{"compound": "second TS in the aqueous Ti-O bond-breaking reaction between H2SO4 and the Ti(OH)3-OTi(OH)3 cluster model of TiO2", "system": "3 further explicit waters, etchant at 1 mol/L, its parts already together, a path on which the metal first binds the new group; at this point: Ti-O breaks", "method": "ωB97M-V/SMD//B3LYP-D4", "WBI(Ti–O_leaving)": 0.04, "IAO atomic charge at the Ti centre [e]": 1.43, "IAO partial charge of the leaving oxygen atom [e]": -0.80}
{"compound": "first intermediate in the aqueous cleavage of the Ti-O bond of Ti(OH)3-OTi(OH)3 (a cluster model of TiO2) by HF2⁻ with NH4⁺", "system": "3 further explicit waters, etchant at 1 mol/L, its parts already together, a path on which the metal first binds the new group; at this point: with the bond whole and a new group other than water on the metal", "method": "ωB97M-V/SMD//B3LYP-D4", "WBI(Ti–O_leaving)": 0.91, "IAO atomic charge at the Ti centre [e]": 1.55, "IAO partial charge of the leaving oxygen atom [e]": -0.73, "WBI of the newly formed Ti–F bond": 0.69}
{"compound": "second transition state in the aqueous cleavage of the Ti-O bond of Ti(OH)3-OSi(OH)3 (a cluster model of a silicate of Ti) by HCl", "system": "3 further explicit waters, etchant at 1 mol/L, its parts already together, a path on which the metal first binds the new group; at this point: H transfer", "method": "ωB97M-V/SMD//B3LYP-D4", "WBI(Ti–O_leaving)": 0.45, "IAO atomic charge at the Ti centre [e]": 1.34, "IAO partial charge of the leaving oxygen atom [e]": -0.93}
{"compound": "transition state in the aqueous cleavage of the Ti-O bond of Ti(OH)3-OTi(OH)3 (a cluster model of TiO2) by OH⁻", "system": "3 further explicit waters, etchant at 1 mol/L, hydrolysis; at this point: Ti-O breaks", "method": "ωB97M-V/SMD//B3LYP-D4", "WBI(Ti–O_leaving)": 0.08, "IAO atomic charge at the Ti centre [e]": 1.51, "IAO partial charge of the leaving oxygen atom [e]": -0.84}
{"compound": "the first transition state in the aqueous cleavage of the Ti-O bond of Ti(OH)2F-OTi(OH)3 (a cluster model of TiO2) by HCl", "system": "3 further explicit waters, etchant at 1 mol/L, its parts already together, a path on which the metal first binds the new group; at this point: Ti-Cl forms", "method": "ωB97M-V/SMD//B3LYP-D4", "WBI(Ti–O_leaving)": 0.96, "IAO atomic charge at the Ti centre [e]": 1.55, "IAO partial charge of the leaving oxygen atom [e]": -0.74, "Wiberg index for the partially formed Ti-Cl bond": 0.12}
{"compound": "transition state in the aqueous cleavage of the Ti-O bond of Ti(OH)3-OTi(OH)3 (a cluster model of TiO2) by NH2OH (by its O)", "system": "3 further explicit waters, etchant at 1 mol/L, direct path with no adduct; at this point: Ti-O forms and Ti-O breaks", "method": "ωB97M-V/SMD//B3LYP-D4", "WBI(Ti–O_leaving)": 0.19, "IAO atomic charge at the Ti centre [e]": 1.45, "IAO partial charge of the leaving oxygen atom [e]": -0.80}
{"compound": "the first transition state in the aqueous cleavage of the Ti-O bond of Ti(OH)3-OTi(OH)3 (a cluster model of TiO2) by HO2⁻ (keeping its O-O bond)", "system": "3 further explicit waters, etchant at 1 mol/L, a path on which the metal first binds the new group; at this point: Ti-O forms", "method": "ωB97M-V/SMD//B3LYP-D4", "WBI(Ti–O_leaving)": 0.70, "IAO atomic charge at the Ti centre [e]": 1.39, "IAO partial charge of the leaving oxygen atom [e]": -0.79, "Wiberg index for the partially formed Ti-O bond": 0.06}
{"compound": "second intermediate (Int2) for H2PO4⁻ attack on Ti(OH)3-OTi(OH)3 (a cluster representing TiO2) leading to Ti–O bond rupture in water", "system": "3 further explicit waters, etchant at 1 mol/L, a path on which the metal first binds the new group; at this point: with the bond whole and a new group other than water on the metal", "method": "ωB97M-V/SMD//B3LYP-D4", "WBI(Ti–O_leaving)": 0.89, "IAO atomic charge at the Ti centre [e]": 1.45, "IAO partial charge of the leaving oxygen atom [e]": -0.73}
{"compound": "TS1 structure for attack of HF on Ti(OH)3-OTi(OH)3 (a molecular model of TiO2) leading to Ti–O cleavage in water", "system": "3 further explicit waters, etchant at 1 mol/L, a path on which the metal first binds the new group; at this point: Ti-F forms and H transfer", "method": "ωB97M-V/SMD//B3LYP-D4", "WBI(Ti–O_leaving)": 0.91, "IAO atomic charge at the Ti centre [e]": 1.51, "IAO partial charge of the leaving oxygen atom [e]": -0.76, "Wiberg index for the partially formed Ti-F bond": 0.06}